Formula; Case; Functional; Upward displacement of the S atom at 8.89 fs [Å]; Upward displacement of the S atom at 19.31 fs [Å]; Upward displacement of the S atom at 31.59 fs [Å]; Upward displacement of the S atom at 45.98 fs [Å]; Upward displacement of the S atom at 65.74 fs [Å]; Upward displacement of the S atom at 92.46 fs [Å]
pristine Mo(110) after an uptake of 14.3 S atoms nm⁻²; recoil ejection of S from the surface, single trajectory, topmost S bonded to 1 surface Mo atom and given 6.231 eV of kinetic energy along the outward normal, 0.84 nm² supercell, T = 0 K; r2SCAN molecular dynamics; 0.53; 1.05; 1.56; 2.04; 2.55; 3.06